Calculated properties

Compound & Space group & System & Method & Result \\
\hline
thortveitite-type indium disilicate & - & biaxially strained by -1% in the (001) plane & HSE06@PBE & calculated smallest valence-to-conduction band gap at the same k-point 4.773 eV \\
Ni₂CoAl & P3m1 & P = 2.5 GPa & DFT (PBEsol) & DOS near E_F (about ±0.2 eV) 1.106 states/eV per atom; ⟨v_F⟩ 2.217 10⁵ m/s; degree of spin polarisation around E_F -46.36 %; maximum atom-resolved spin moment 1.346 Bohr magnetons \\